[r2SCAN+rVV10] Si(100)-(2×1), with one F on each dimer atom, Zr atom (bonded to 3 N and 5 C, and to F of the surface) of intact adsorbed ZrCp(NMe2)3, coverage 0.85 per nm² (remark: at best metastable, as a reacted form is lower): shortest Zr-N bond distance = 2.06 Å, max. Zr-N bond distance = 2.39 Å, shortest Zr-C bond distance = 2.50 Å, max. Zr-C bond distance = 2.58 Å, Zr–F bond length to the surface = 2.29 Å, vertical position with respect to the top non-H surface atom prior to adsorption = 2.2 Å